DFT results

When Sm$_3$Ga intermetallic [Pm$\bar{3}$m] is calculated with DFT (r2SCAN), the imaginary part of the dielectric constant due to interband transitions at 3 eV is 10 and the imaginary part of the dielectric constant due to interband transitions at 5 eV is 7.6. We ran r2SCAN+rVV10 on CaYRh [I4mm] and found that its imaginary part of the dielectric constant due to interband transitions at 0.5 eV is 48, its imaginary part of the dielectric constant due to interband transitions at 0.75 eV is 51, its imaginary part of the dielectric constant due to interband transitions at 1 eV is 31, its imaginary part of the dielectric constant due to interband transitions at 1.25 eV is 19, its imaginary part of the dielectric constant due to interband transitions at 1.5 eV is 16 and its imaginary part of the dielectric constant due to interband transitions at 2 eV is 11. We ran DFT (r2SCAN) on ScSn2 [Cmmm] and found that its imaginary part of the dielectric constant due to interband transitions at 3 eV is 17 and its imaginary part of the dielectric constant due to interband transitions at 5 eV is 8.6. We ran DFT (r2SCAN) on Pd$_3$Cu$_3$Zn$_2$ intermetallic [Pmmm] and found that its imaginary part of the dielectric constant due to interband transitions at 3 eV is 9.2 and its imaginary part of the dielectric constant due to interband transitions at 5 eV is 5.4. We ran DFT (r2SCAN) on MgPd$_{15}$Cu$_4$ intermetallic [P4/mmm] and found that its imaginary part of the dielectric constant due to interband transitions at 0.5 eV is 83, its imaginary part of the dielectric constant due to interband transitions at 0.75 eV is 45, its imaginary part of the dielectric constant due to interband transitions at 1 eV is 33, its imaginary part of the dielectric constant due to interband transitions at 1.25 eV is 26, its imaginary part of the dielectric constant due to interband transitions at 1.5 eV is 23 and its imaginary part of the dielectric constant due to interband transitions at 2 eV is 17. When barium gadolinium oxide (Ba$_3$Gd$_2$O$_7$) [I4/mmm] is calculated with DFT (r2SCAN), the imaginary part of the dielectric constant due to interband transitions at 3 eV is 0.20 and the imaginary part of the dielectric constant due to interband transitions at 5 eV is 0.09. When Ca$_2$MgAg$_3$ intermetallic [P$\bar{3}$m1] is calculated with DFT (r2SCAN), the imaginary part of the dielectric constant due to interband transitions at 3 eV is 2.2 and the imaginary part of the dielectric constant due to interband transitions at 5 eV is 3.3. We ran DFT (r2SCAN) on MgRh$_2$In intermetallic [P4/mmm] and found that its imaginary part of the dielectric constant due to interband transitions at 3 eV is 9.4 and its imaginary part of the dielectric constant due to interband transitions at 5 eV is 6.5. We ran DFT (r2SCAN) on YScCu$_2$Sn$_2$ intermetallic [P3m1] and found that its imaginary part of the dielectric constant due to interband transitions at 0.5 eV is 1.5, its imaginary part of the dielectric constant due to interband transitions at 0.75 eV is 8.4, its imaginary part of the dielectric constant due to interband transitions at 1 eV is 20, its imaginary part of the dielectric constant due to interband transitions at 1.25 eV is 15, its imaginary part of the dielectric constant due to interband transitions at 1.5 eV is 17 and its imaginary part of the dielectric constant due to interband transitions at 2 eV is 28. We ran DFT (r2SCAN) on titanium tantalum vanadium boride (TiTa$_2$V$_2$B$_6$) [Cmmm] and found that its imaginary part of the dielectric constant due to interband transitions at 0.5 eV is 53, its imaginary part of the dielectric constant due to interband transitions at 0.75 eV is 47, its imaginary part of the dielectric constant due to interband transitions at 1 eV is 41, its imaginary part of the dielectric constant due to interband transitions at 1.25 eV is 32, its imaginary part of the dielectric constant due to interband transitions at 1.5 eV is 27 and its imaginary part of the dielectric constant due to interband transitions at 2 eV is 19. When CaMg$_3$Rh$_2$ intermetallic [P6/mmm] is calculated with DFT (r2SCAN), the imaginary part of the dielectric constant due to interband transitions at 3 eV is 9.9 and the imaginary part of the dielectric constant due to interband transitions at 5 eV is 2.9. We ran DFT (r2SCAN) on chromium manganese gallium carbide (CrMnGaC) [R3m] and found that its imaginary part of the dielectric constant due to interband transitions at 3 eV is 15 and its imaginary part of the dielectric constant due to interband transitions at 5 eV is 14. We ran DFT (r2SCAN) on ScPd$_5$Al$_2$ intermetallic [I4/mmm] and found that its imaginary part of the dielectric constant due to interband transitions at 0.5 eV is 30, its imaginary part of the dielectric constant due to interband transitions at 0.75 eV is 35, its imaginary part of the dielectric constant due to interband transitions at 1 eV is 27, its imaginary part of the dielectric constant due to interband transitions at 1.25 eV is 31, its imaginary part of the dielectric constant due to interband transitions at 1.5 eV is 26 and its imaginary part of the dielectric constant due to interband transitions at 2 eV is 22. We ran DFT (r2SCAN) on rhodium copper antimonide (Rh$_2$CuSb) [Fm$\bar{3}$m] and found that its imaginary part of the dielectric constant due to interband transitions at 0.5 eV is 16, its imaginary part of the dielectric constant due to interband transitions at 0.75 eV is 24, its imaginary part of the dielectric constant due to interband transitions at 1 eV is 22, its imaginary part of the dielectric constant due to interband transitions at 1.25 eV is 24, its imaginary part of the dielectric constant due to interband transitions at 1.5 eV is 24 and its imaginary part of the dielectric constant due to interband transitions at 2 eV is 14. When ZrTaMoIr intermetallic [F$\bar{4}$3m] is calculated with DFT (r2SCAN), the imaginary part of the dielectric constant due to interband transitions at 0.5 eV is 47, the imaginary part of the dielectric constant due to interband transitions at 0.75 eV is 35, the imaginary part of the dielectric constant due to interband transitions at 1 eV is 40, the imaginary part of the dielectric constant due to interband transitions at 1.25 eV is 33, the imaginary part of the dielectric constant due to interband transitions at 1.5 eV is 30 and the imaginary part of the dielectric constant due to interband transitions at 2 eV is 28. When CaAg8Zn4 [I4/mmm] is calculated with DFT (r2SCAN), the imaginary part of the dielectric constant due to interband transitions at 0.5 eV is 99, the imaginary part of the dielectric constant due to interband transitions at 0.75 eV is 48, the imaginary part of the dielectric constant due to interband transitions at 1 eV is 27, the imaginary part of the dielectric constant due to interband transitions at 1.25 eV is 30, the imaginary part of the dielectric constant due to interband transitions at 1.5 eV is 20 and the imaginary part of the dielectric constant due to interband transitions at 2 eV is 10. We ran DFT (r2SCAN) on Hf$_3$NbRu$_4$ intermetallic [Pmmm] and found that its imaginary part of the dielectric constant due to interband transitions at 3 eV is 21 and its imaginary part of the dielectric constant due to interband transitions at 5 eV is 15. We ran DFT (r2SCAN) on Zr$_2$Ni$_3$CuIn$_2$ intermetallic [P3m1] and found that its imaginary part of the dielectric constant due to interband transitions at 3 eV is 18 and its imaginary part of the dielectric constant due to interband transitions at 5 eV is 8.7. We ran DFT (r2SCAN) on strontium platinum boride (SrPt$_6$B$_4$) [P$\bar{3}$m1] and found that its imaginary part of the dielectric constant due to interband transitions at 0.5 eV is 24, its imaginary part of the dielectric constant due to interband transitions at 0.75 eV is 12, its imaginary part of the dielectric constant due to interband transitions at 1 eV is 11, its imaginary part of the dielectric constant due to interband transitions at 1.25 eV is 13, its imaginary part of the dielectric constant due to interband transitions at 1.5 eV is 15 and its imaginary part of the dielectric constant due to interband transitions at 2 eV is 17. When Pd$_6$Pt$_5$Cu intermetallic [Cmmm] is calculated with DFT (r2SCAN), the imaginary part of the dielectric constant due to interband transitions at 0.5 eV is 173, the imaginary part of the dielectric constant due to interband transitions at 0.75 eV is 83, the imaginary part of the dielectric constant due to interband transitions at 1 eV is 53, the imaginary part of the dielectric constant due to interband transitions at 1.25 eV is 40, the imaginary part of the dielectric constant due to interband transitions at 1.5 eV is 31 and the imaginary part of the dielectric constant due to interband transitions at 2 eV is 19. When barium palladium arsenide (Ba$_2$Pd$_3$As$_3$) [Immm] is calculated with DFT (r2SCAN), the imaginary part of the dielectric constant due to interband transitions at 0.5 eV is 31, the imaginary part of the dielectric constant due to interband transitions at 0.75 eV is 21, the imaginary part of the dielectric constant due to interband transitions at 1 eV is 12, the imaginary part of the dielectric constant due to interband transitions at 1.25 eV is 13, the imaginary part of the dielectric constant due to interband transitions at 1.5 eV is 13 and the imaginary part of the dielectric constant due to interband transitions at 2 eV is 10. When palladium gallium selenide (Pd$_5$GaSe) [P4/mmm] is calculated with DFT (r2SCAN), the imaginary part of the dielectric constant due to interband transitions at 3 eV is 11 and the imaginary part of the dielectric constant due to interband transitions at 5 eV is 5.8. When Sr$_3$Zn$_2$Sn$_4$ intermetallic [C2/m] is calculated with DFT (r2SCAN), the imaginary part of the dielectric constant due to interband transitions at 0.5 eV is 8.1, the imaginary part of the dielectric constant due to interband transitions at 0.75 eV is 11, the imaginary part of the dielectric constant due to interband transitions at 1 eV is 20, the imaginary part of the dielectric constant due to interband transitions at 1.25 eV is 18, the imaginary part of the dielectric constant due to interband transitions at 1.5 eV is 17 and the imaginary part of the dielectric constant due to interband transitions at 2 eV is 21. We ran DFT (r2SCAN) on Ni$_6$GeSb [Pmm2] and found that its imaginary part of the dielectric constant due to interband transitions at 3 eV is 7.7 and its imaginary part of the dielectric constant due to interband transitions at 5 eV is 8.8. When Zr$_3$Rh$_2$AuAl$_3$ intermetallic [P$\bar{6}$2m] is calculated with DFT (r2SCAN), the imaginary part of the dielectric constant due to interband transitions at 3 eV is 15 and the imaginary part of the dielectric constant due to interband transitions at 5 eV is 9.2. We ran DFT (r2SCAN) on CaMg$_2$Cu$_3$ intermetallic [P6$_3$/mmc] and found that its imaginary part of the dielectric constant due to interband transitions at 0.5 eV is 135, its imaginary part of the dielectric constant due to interband transitions at 0.75 eV is 71, its imaginary part of the dielectric constant due to interband transitions at 1 eV is 37, its imaginary part of the dielectric constant due to interband transitions at 1.25 eV is 16, its imaginary part of the dielectric constant due to interband transitions at 1.5 eV is 13 and its imaginary part of the dielectric constant due to interband transitions at 2 eV is 7.5. We ran DFT (r2SCAN) on YMgGa [P63/mmc] and found that its imaginary part of the dielectric constant due to interband transitions at 3 eV is 21 and its imaginary part of the dielectric constant due to interband transitions at 5 eV is 6.8. We ran DFT (r2SCAN) on tetragonal scandium rhodium iridium silicide ScRhIrSi2 [I-4m2] and found that its imaginary part of the dielectric constant due to interband transitions at 3 eV is 11 and its imaginary part of the dielectric constant due to interband transitions at 5 eV is 9.0. When LiCaGe2 [Pnma] is calculated with DFT (r2SCAN), the imaginary part of the dielectric constant due to interband transitions at 3 eV is 14 and the imaginary part of the dielectric constant due to interband transitions at 5 eV is 8.6. When zirconium platinum hydride (ZrPtH) [P4/nmm] is calculated with DFT (r2SCAN), the imaginary part of the dielectric constant due to interband transitions at 0.5 eV is 7.4, the imaginary part of the dielectric constant due to interband transitions at 0.75 eV is 6.1, the imaginary part of the dielectric constant due to interband transitions at 1 eV is 9.7, the imaginary part of the dielectric constant due to interband transitions at 1.25 eV is 9.9, the imaginary part of the dielectric constant due to interband transitions at 1.5 eV is 11 and the imaginary part of the dielectric constant due to interband transitions at 2 eV is 15. We ran DFT (r2SCAN) on SrRh2Zn5 [Immm] and found that its imaginary part of the dielectric constant due to interband transitions at 0.5 eV is 66, its imaginary part of the dielectric constant due to interband transitions at 0.75 eV is 32, its imaginary part of the dielectric constant due to interband transitions at 1 eV is 28, its imaginary part of the dielectric constant due to interband transitions at 1.25 eV is 27, its imaginary part of the dielectric constant due to interband transitions at 1.5 eV is 23 and its imaginary part of the dielectric constant due to interband transitions at 2 eV is 13. We ran DFT (r2SCAN) on MgZrRuPt intermetallic [F$\bar{4}$3m] and found that its imaginary part of the dielectric constant due to interband transitions at 3 eV is 16 and its imaginary part of the dielectric constant due to interband transitions at 5 eV is 11.